bare NiAl(110), surface Al atom (bonded to 6 Ni and 4 Al, and to C of the adsorbate; level with the adsorbate-free surface's top heavy atom) beside reacted GaMe3 (split into C2H6Ga (on Ni) and CH3 (on Al and Ni)), coverage 1.08 per nm² by PBEsol ΔSCF on r2SCAN+rVV10 geometries (remark: its lab check passed, but had no case like this; other products may be lower) => ΔBE(Al 2p3/2) vs. the substrate peak 0.25 eV
bare α-Al2O3(0001), surface Al atom (bonded to 3 O, and to Cl of the adsorbate; 0.2 Å above the adsorbate-free surface's top heavy atom; one of 2 alike) beside intact adsorbed Si2Cl6, coverage 0.73 per nm² by HSE06 ΔSCF on r2SCAN+rVV10 geometries (remark: its lab check passed, but had no case like this; at best metastable, as a reacted form is lower) => ΔBE(Al 2p3/2) vs. the substrate peak 0.22 eV
clean RuAl(110) surface, surface Al atom (bonded to 6 Ru and 4 Al, and to O of the adsorbate; level with the adsorbate-free surface's top heavy atom) beside intact adsorbed acetylacetone (enol), adsorbate coverage of 1.00 per nm² by PBEsol ΔSCF on r2SCAN+rVV10 geometries (remark: its lab check passed, but had no case like this) => ΔBE(Al 2p3/2) vs. the substrate peak 0.61 eV
clean AlN(101̄0) surface, surface Al atom (bonded to 3 N, and to N of the adsorbate; level with the adsorbate-free surface's top heavy atom; one of 3 alike) beside the adsorbed product of the step Hf(NMe2)4 → Hf(NMe2)3* + NMe2*, adsorbate coverage of 1.08 per nm² by PBEsol ΔSCF on r2SCAN+rVV10 geometries (remark: its lab check passed, but had no case like this; the product may have lower forms) => ΔBE(Al 2p3/2) vs. the substrate peak 0.36 eV
a-InGaZnO₄ (6.9 OH/nm²), Al atom (bonded to 3 C, and to O of the surface) of intact adsorbed AlMe3, adsorbate coverage of 0.86 per nm² by HSE06 ΔSCF on r2SCAN+rVV10 geometries (remark: not checked against measurements; one small patch, and a learned potential made the glass; the surface is metastable, as it has a lower form; at best metastable, as a reacted form is lower) => ΔBE(Al 2p3/2) vs. Al bonded to 3 C in AlMe3(g) -2.34 eV